Calculated properties

compound & case & functional & remark & bulk-to-segregation-site energy difference for the solute, substitutional in bulk CuAl2 as reference (negative = exothermic segregation) [eV] \\
\hline
Zr substituting for Al at the (112)[1-10] symmetric tilt grain boundary in θ-CuAl2 & substituting for Al 2.8 Å from the boundary plane, one solute atom per 0.83 nm² & DFT-r2SCAN & not checked against measurements & -0.25 \\